Calculated properties

Pd2Si (space group P-62m), Re migration by the vacancy mechanism, on Pd's site, paired with a vacancy of Pd by r2SCAN meta-GGA (remark: this method missed its lab check) -> extrinsic diffusion activation energy (fixed vacancy concentration) 1.20 eV